compound & functional & remark & electronic reaction energy [eV] & reaction free energy with each gas at 1 bar (200 °C) [eV] & reaction free energy with each gas at 1 bar (300 °C) [eV] & reaction free energy with each gas at 1 bar (400 °C) [eV] \\
\hline
CoH(PF$_{3}$)$_{4}$(gas) + 2 SiHCl$_{3}$(gas) + (3/2) H$_{2}$(gas) → CoSi$_{2}$(solid) + 4 PF$_{3}$(gas) + 6 HCl(gas) & r2SCAN+rVV10//rev-vdW-DF2 & this method missed its lab check, putting depositions too far uphill & 6.29 & 2.06 & 1.25 & 0.44 \\